AlN (aluminum nitride), C_N, global-minimum configuration found for each charge state by DFT-HSE06 (remark: not checked against measurements) → change in formation energy at a hydrostatic volume change of -1.5% (charge -1, Fermi level at the valence band top) 87 meV, change in formation energy at a hydrostatic volume change of +1.5% (charge -1, Fermi level at the valence band top) -88 meV, change in formation energy at -2% biaxial strain in the (001) plane (charge -1, Fermi level at the valence band top) 370 meV, change in formation energy at +2% biaxial strain in the (001) plane (charge -1, Fermi level at the valence band top) -389 meV, change in formation energy at -1% strain under uniaxial stress along [100] in the most favourable orientation (charge -1, Fermi level at the valence band top) 71 meV, change in formation energy at +1% strain under uniaxial stress along [100] in the most favourable orientation (charge -1, Fermi level at the valence band top) -71 meV
tetragonal (P4mm) BaTiO₃(001) sandwiched between RuO₂-terminated SrRuO₃(001) electrodes under short-circuit conditions, 17 cation planes thick, ending in BaO, cubic perovskite SrRuO3 strained to fit the film, abrupt single-domain model, with La in place of all the outermost cations at its top interface, polarized away from the top interface, planes counted from the interface that the polarization points away from by r²SCAN+rVV10 (remark: not checked against measurements) → mean cation Bader charge in cation plane 13 1.56 e, mean cation Bader charge in cation plane 14 2.29 e, mean cation Bader charge in cation plane 15 1.56 e, mean cation Bader charge in cation plane 16 2.28 e, mean cation Bader charge in cation plane 17 1.56 e
In-Zn-O in the amorphous phase (In:Zn at. ratio 1:3), O atom (bonded to 2 In and 2 Zn; 3.21 Å from the defect) at an O vacancy holding one H (charge +1; as H on metal; the missing O was bonded to 4 Zn; nearest metals Zn at 1.7 Å, Zn at 2.0 Å, Zn at 2.4 Å, Zn at 2.6 Å and Zn at 3.4 Å) by HSE06 on r²SCAN geometries (remark: such values missed their lab check; a learned potential made the glass; includes a lasting rearrangement of the glass) → quadrupole coupling C_Q of ¹⁷O 2.12 MHz
hexagonal lanthanum oxide, Zn_La, total magnetic moment 2 μB for q = +1 and 1 μB for q = 0 by DD-r²SCAN (remark: the same atoms are lower as another defect; the host also self-traps holes; such values missed their lab check) → vertical photoionization energy (hole release from charge +1) 2.37 eV
the gas-phase dissociative ionization e⁻ + IrO2Br → IrO2 + Br⁺ + 2 e⁻ by r²SCAN-D4//ωB97X-D3(BJ) (remark: not checked against measurements) → thermochemical threshold energy at 0 K 15.15 eV
amorphous In-Ga-Zn oxide (In:Ga:Zn = 3:1:1), O atom (bonded to 4 In; 3.15 Å from the defect) at interstitial H (charge +1; as a hydroxyl; nearest metals In at 2.5 Å, Ga at 2.6 Å, In at 2.7 Å, In at 2.7 Å and In at 2.8 Å) by LAK on r²SCAN geometries (remark: such values missed their lab check; a learned potential made the glass) → quadrupole coupling C_Q of ¹⁷O 2.27 MHz
Ge (germanium), O_Ge, growth conditions chosen to minimise the dopant's formation energy, chemical potentials of -2.73 eV (O) and 0 eV (Ge) referenced to the elements by r²SCAN with HSE06 band edges (remark: an unsure finite-size correction; not checked against measurements) → formation energy with Fermi level at valence band top (charge 0) 3.13 eV, formation energy with Fermi level at valence band top (charge -1) 3.38 eV, formation energy with Fermi level in mid gap 3.00 eV
*BH₃ → *BH₂ + *H on Mo(110) predosed with fluorine to 10.7 atoms nm⁻², 1.12 nm² of surface per periodic cell by optB88-vdW//rev-vdW-DF2 (remark: not checked against measurements; the layer rearranges into a higher form than its reference, and a lower one may exist; the layer has a lower arrangement that the search missed) → reaction energy (each species adsorbed separately) -0.27 eV
NbAs (I41md), free-standing 0.45 nm thick (112) film, 4 atomic layers, unlike faces with the top one Nb-terminated, 300 K, current along [1-10] by PBEsol + non-self-consistent spin-orbit coupling on rescaled r²SCAN geometries (remark: not checked against measurements; gapped, so only thermal carriers conduct and the value is very unsure) → ballistic conductance per width 0.207 G₀/nm, ballistic conductance per cross-sectional area 0.0358 ×10¹⁵ S/m², ratio to the bulk's ballistic conductance per area 0.684, ratio to the bulk's conductivity (at the same constant relaxation time) 0.295
amorphous Al₂O₃ film surface with an areal OH density of 7.2/nm², reaction OH* + HCOOH → O2CH* + H2O, cell footprint 1.11 nm², gas pressure set to 10 Pa by transition-state theory on HSE06-D3(BJ)//r²SCAN+rVV10 (remark: r2SCAN+rVV10 missed its lab check on sticking probabilities; includes a surface proton's move; one patch of a glass that a learned potential made; the slab has a lower form; with estimated vibrations) → Arrhenius activation energy of the reaction from the adsorbed state (250 °C) 0.29 eV, log10 of the rate constant of the reaction from the adsorbed state in s⁻¹ (250 °C) 10.3
Mo at the Σ11 (113) symmetric tilt boundary about [1-10] in fcc Cu, Cu-site substitution, solute areal density 1.18 nm⁻² by DFT-r2SCAN (remark: the functionals differ on the solute's moment) → magnetic moment of the Mo solute 1.00 μB
InGaZnO₄ (IGZO) (P2/m, #10), N_O-N_O associate, Ga and Zn ordered in rows, charge +3, spin 1/2, on the O site with 2 Ga and 2 Zn at a mean 1.99 Å and the O site with 1 Ga and 3 In at a mean 2.15 Å, about Cs symmetry, nucleus: In with 6 O at 2.10 to 2.40 Å and 1 N at 2.35 Å, 2.35 Å from the atom with the most spin by PBEsol on HSE06 geometries → quadrupole coupling eQVzz/h of ¹¹⁵In 146 MHz, net spin on the atom (in its Voronoi cell) 0.026 electrons
wurtzite AlN with Er on 8.33% of the cation sites, stress-free, one quasi-random Al44Er4N48 cell by DFT-PBEsol (remark: not checked against measurements) → lattice constant a 3.171 Å, lattice constant c 5.023 Å
Ru(0001), with a quarter layer of O in hcp hollows (2×2), inhibitor layer of (dimethylamino)trimethylsilane (bound by SiMe3(NMe2) → SiC3H9* + C2H6N*), 1.76 nm² cell by rev-vdW-DF2//r²SCAN+rVV10 (remark: r2SCAN+rVV10 missed its lab check on layers' densities and losses) → saturation coverage (until sites run out or further molecules gain over 0.7 eV less than the first) 1.1 molecules per nm²
α-cristobalite SiO₂(101) with 4.9 single Si-OH groups per nm², reaction O-AlMe(OiPr)* + H2O → O-Al(OH)(OiPr)* + CH4 (co-reactant's ligand exchange; following O-H* + AlMe2(OiPr) → O-AlMe(OiPr)* + CH4; the grafted Al is bonded to one O and one OH of the surface), cell cross-section 1.63 nm² parallel to the surface by transition-state theory on RPBE//r²SCAN+rVV10 (remark: r2SCAN+rVV10 missed its lab check on barriers; a lower path may exist) → log10 of the rate of crossing the barrier in s⁻¹ (from the gas at 1 Torr, per free site, 100 °C) -7.5, log10 of the rate of crossing the barrier in s⁻¹ (from the gas at 1 Torr, per free site, 200 °C) -5.5, log10 of the rate of crossing the barrier in s⁻¹ (from the gas at 1 Torr, per free site, 300 °C) -4.2, log10 of the rate of crossing the barrier in s⁻¹ (from the gas at 1 Torr, per free site, 400 °C) -3.2, log10 of the rate constant of crossing the barrier in s⁻¹ (from the adsorbed state, 100 °C) -1.8, log10 of the rate constant of crossing the barrier in s⁻¹ (from the adsorbed state, 200 °C) 1.4
a-InGaZnO (In:Ga:Zn = 2:2:1), O atom (bonded to 2 In and 1 Zn at 1.85 to 2.07 Å), quenched sample no. 6, free of defects by r²SCAN with semicore states (remark: such values missed their lab check; a learned potential made the glass) → quadrupole coupling C_Q of ¹⁷O 4.36 MHz
(110)-oriented 180° domain wall in tetragonal BaTiO₃, equibiaxial strain of -2% transverse to the polar axis by r²SCAN+rVV10 → mean bond length of Ba (inside a domain) 2.825 Å, mean bond length of Ti (inside a domain) 2.001 Å, mean bond length of Ba (at the wall) 2.824 Å, mean bond length of Ti (at the wall) 2.000 Å, mean bond length of Ba (at the moving wall's transition state) 2.824 Å, mean bond length of Ti (at the moving wall's transition state) 1.998 Å
beta-silicon nitride, Ptᵢ, in the lowest-energy configuration along its migration path by DFT-r2SCAN (remark: not checked against measurements) → relaxation volume (charge 0) 3.7 Å³
phosphosilicate glass (PSG) with P:Si = 1:8 (Si₃₂P₄O₇₄ model), reaction P-O + H2O → P-OH + H-O of one molecule with one P-O bond, at one 1.58 Å bond picked for a low transition state and for a low product, with the attacked P bonded to 4 O, and the leaving O to 1 P and 1 Si at an angle of 147° to the bond by r²SCAN+rVV10 (remark: the glass is a bond-switching model; the highest of 2 saddles; the H passes by way of another atom; a higher saddle may lie on the way) → zero-point correction to the transition-state energy (relative to the free gas and the empty glass) 0.00 eV
cleavage of adsorbed CHCHCCHCH into adsorbed CHCHCCHC and one H adatom on the Si-terminated (021) face of TiSi₂ in the C49 structure (lattice constants ordered a < c < b) by r²SCAN+rVV10//rev-vdW-DF2 (remark: the same calculation in rev-vdW-DF2 missed its lab check) → activation barrier from the adsorbed reactant 0.76 eV
GaN (gallium nitride), F_N-V_Ga associate, charge +1, spin 1, about Cs symmetry, nucleus: F with 3 Ga at 2.08 to 2.11 Å, part of the defect, 3.6 Å from the atom with the most spin by PBEsol on HSE06 geometries (remark: the ground state is unsure; in a test radical the isotropic part was over 25% off the all-electron value) → isotropic ¹⁹F hyperfine coupling a -4.85 MHz, axial ¹⁹F hyperfine coupling b (A∥ = a + 2b) 0.46 MHz
CH₃CH₂CH₂CH₂ adsorbate on the Al/Ni-terminated NiAl(110) facet by rev-vdW-DF2 (remark: this method missed its lab check) → formation energy (against CH4(g) and H2(g)) 2.64 eV
the reaction Al(Me-amd)Cl2* → AlCl2* + Me-amd* on Al-terminated RuAl(100), Me-amd: N,N'-dimethylacetamidinate by optB88-vdW//rev-vdW-DF2 (remark: the same calculation in rev-vdW-DF2 missed its lab check) → activation barrier from the adsorbed reactant 1.45 eV, energy of the transition state relative to the gas-phase reactant -1.00 eV
bare TiN(100), ordered monolayer of the thiol C2H6S (R-SH → RS* + ½ H2, R = ethyl), 3.74 molecules per nm², 1 per cell by optB88-vdW on rev-vdW-DF2 geometries (remark: not checked against measurements; noisy by about 0.05 eV) → work function of the uncoated surface 3.20 eV
near-interface Si dangling bond (Ge, O and Si back bonds) with extra S in HfO₂/SiO₂/Si₀.₇₅Ge₀.₂₅(001) (Si₀.₇₅Ge₀.₂₅ strained to Si), 0.6 Å into Si₀.₇₅Ge₀.₂₅ from interface 1 (top (001) face of Si₀.₇₅Ge₀.₂₅, in contact with SiO₂) by DFT-HSE06 (remark: one site in one model; the site was built around H, so may be tight; a lower structure may be missing; not checked against measurements) → binding energy (positive if bound) relative to a free S atom (charge 0 before and after) 3.44 eV, binding energy (positive if bound) relative to a free S atom (charge -1 before and after) 4.32 eV, binding energy (positive if bound) relative to a free S atom (Fermi level at mid-gap of Si0.75Ge0.25) 3.64 eV, binding energy (positive if bound) relative to a free S atom (Fermi level at the CBM of Si0.75Ge0.25) 4.10 eV
an O vacancy in amorphous In-Ga-Zn oxide (In:Ga:Zn = 1:2:1), 171-atom sample no. 6 by HSE06 (relaxed in HSE06) (remark: a learned potential made the glass; not checked against measurements; the RPA puts such levels lower in energy) → transition level below conduction band (+2/0, between each charge's most stable site) 0.11 eV
diffusion of the Si self-interstitial along the coincidence interface of Si-terminated CoSi2(111) with N-terminated WC-type TaN(0001), matched at 7:12 surface cells, rotated by 10.9°, TaN strained by -2.2% and -2.2% by DFT-PBEsol (remark: the same calculation in r2SCAN missed its lab check; an idealized interface; a path might leave an antisite behind; the defect's lowest form includes an antisite, and might come apart; a lower structure may exist; the clean interface may be only metastable) → migration barrier in the easiest direction minus the bulk's -0.71 eV, migration barrier in the easiest direction minus the bulk's, plus the segregation energy -2.78 eV
adsorbate-free Si(001)-2×1 with SB steps in the rebonded configuration, reaction SnH4(g) → SnH3* + H* (dissociative adsorption) at two neighbouring rebonded atoms at a step's foot (bare Si and bare Si), cell cross-section 4.73 nm² parallel to the surface by r²SCAN+rVV10 (remark: a structure isn't fully relaxed; the steps were kept buckled, though a level form with spins is lower in some methods) → length of the new Sn-Si bond in the product 2.57 Å, length of the new H-Si bond in the product 1.49 Å
amorphous HfO₂ film surface with an areal OH density of 6.7/nm², reaction O-H* + Hf(NEtMe)4 → O-Hf(NEtMe)3* + HNEtMe (Hf(NEtMe)4 = tetrakis(ethylmethylamido)hafnium) at a full inhibitor layer of trimethoxy(propyl)silane (bound by Si(nPr)(OMe)3 + H* → SiC5H13O2* + CH4O; 2.5 per nm²), cell footprint 1.19 nm² by r²SCAN+rVV10 (remark: not checked against measurements; from a constrained structure, not a true saddle; one patch of a glass that a learned potential made) → transition-state energy (relative to the separated reactants) 2.99 eV, activation barrier (from the adsorbed state) 3.74 eV, shift of the transition-state energy by the inhibitor (inhibited less uninhibited surface, each at its best site) 5.15 eV
borophosphosilicate glass (Si₂₈B₆P₄O₇₅, B:P:Si = 3:2:14), one HF molecule, at rest in the lowest-energy site of one cell, centered 2.52 Å from the nearest atom of the pristine glass, shortest contact H–O 1.61 Å by r²SCAN+rVV10 (remark: the glass is a bond-switching model; for the intact gas, which may also react with the glass) → Bader charge of the molecule -0.04 e, bond length in the molecule 0.957 Å, largest displacement of an atom of the glass 0.04 Å, strain energy of the glass 0.06 eV
the aqueous cleavage of the Ge-O bond of GeCl2(OH)-OGeH3 (a cluster model of GeO2) by HF, 3 further explicit waters, etchant at 1 mol/L, associative path by ωB97M-V/C-PCM//B3LYP-D4 (remark: this method missed its lab check; the vibrations don't confirm a saddle) → Gibbs energy of the third transition state relative to the separated reactants (Ge-O breaks, 25 °C) 36.0 kJ/mol
O_i in a-In-Ga-O (In:Ga = 1:2), site with a peroxide configuration at q = 0, O–Ga and O–In bonds of 1.95 and 2.25 Å on one O and 1.97 and 2.30 Å on the other, respectively by HISS (remark: a learned potential made the glass; not checked against measurements, and a related check on crystals missed; a single hole may be bound too weakly; one site in one model; includes a lasting rearrangement of the glass; a lower form of another sort isn't counted) → effective correlation energy U -1.07 eV